r²SCAN gives KRh<sub>2</sub>As<sub>2</sub> (I4/mmm) a permittivity at 633 nm (ε1) of 9.8 and a permittivity at 633 nm (ε2) of 8.4.

r²SCAN gives Y<sub>3</sub>ScS<sub>6</sub> (Pnnm) a mean electron effective mass of 0.48 m_e.

r²SCAN predicts that Sc2RuZn2 (I4/mmm) has a permittivity at 633 nm (ε1) of 0.77 and a permittivity at 633 nm (ε2) of 29.

r²SCAN predicts that CaFe<sub>4</sub>Si<sub>6</sub> (I-42m) has a mean electron effective mass of 2.10 m_e.

r²SCAN predicts that lanthanum(III) fluoride (P6<sub>3</sub>/mmc) has a mean Bader charge (La) of 2.41 e and a mean Bader charge (F) of -0.80 e.

r2SCAN+U gives Na3Fe(SO4)3 (R-3) a bulk modulus of 45 GPa.

r²SCAN gives Ba<sub>2</sub>Pd<sub>3</sub>Zn (Pmm2) a nearest neighbours (Pd–Zn) of 2.49 Å, a nearest neighbours (Pd–Pd) of 2.68 Å and a nearest neighbours (Ba–Pd) of 3.33 Å.

r²SCAN gives Ba<sub>3</sub>Lu<sub>2</sub>O<sub>5</sub>Te (P4/mmm) a bulk over shear modulus of 1.80, a longitudinal sound speed of 4.28 km/s, a transverse sound speed of 2.42 km/s, a mean sound speed of 2.69 km/s, a Debye temperature of 293 K and a minimum lattice thermal conductivity of 0.68 W/(m K).

r2SCAN+U predicts that K3Mg2NiF9 (P-3m1) has an electron density of states mass of 21 m_e, an effective density of conduction states at 300 K of 2.3e+21 per cm³, a distance to the next conduction band of its spin of 0.00 eV, a hole mass of 27 m_e, a hole density of states mass of 22 m_e and an effective density of valence states at 300 K of 2.6e+21 per cm³.

r2SCAN+rVV10 shifted to the HSE06 gap predicts that Rb<sub>2</sub>BaZn<sub>2</sub>Se<sub>4</sub> (C2/m) has a refractive index at long wavelengths of 2.17, an electronic permittivity of 4.69, a refractive index at 589 nm of 2.29, a birefringence at long wavelengths of 0.048, a birefringence at 589 nm of 0.049 and an onset of direct absorption at 1 per μm of 2.77 eV.

r2SCAN+rVV10 gives C<sub>12</sub>H<sub>8</sub>O<sub>2</sub>S (P2<sub>1</sub>) an elastic constant (C44) of 5.4 GPa, an elastic constant (C55) of 7.6 GPa, an elastic constant (C66) of 4.3 GPa, an elastic constant (C15) of 4.5 GPa, an elastic constant (C25) of -1.6 GPa and an elastic constant (C35) of 3.6 GPa.

r2SCAN+rVV10 gives CsNaInI3 (P21/m) a quadrupole coupling size (Na) of 0.611 MHz, a highest NQR line (Na) of 0.328 MHz, a field gradient Vzz (In) of 3.33 ×10²¹ V/m², a field gradient's asymmetry (In) of 0.88, a quadrupole coupling size (In) of 62.2 MHz and a highest NQR line (In) of 9.69 MHz.